Calculated properties

W4Si8N16Se3 (P1) by r2SCAN+rVV10 → ΔE vs. competing phases 23 meV/atom
Mn2Ge (P-62m) by r2SCAN → ΔE vs. competing phases 4 meV/atom, electronic density of states at the Fermi level N(EF) 0.44 per eV per atom
CoMnS2 (R3m) by r2SCAN → ΔE vs. competing phases 14 meV/atom
TbNbO4 (C2/m) by r2SCAN → ΔE vs. competing phases 129 meV/atom